Calculated properties

At the r²SCAN+U level, spodiosite-type Ca2CrO4Cl shows a me* (DOS) of 2.4 m₀, a conduction band effective density of states Nc at 300 K of 9.3e+19 cm^-3, a spacing of the two lowest conduction bands in the spin channel of the CBM of 0.02 eV, an energy separation to the opposite-spin conduction band minimum of 0.88 eV, a hole mass of 22 m₀ and a hole DOS mass mdh of 11 m₀.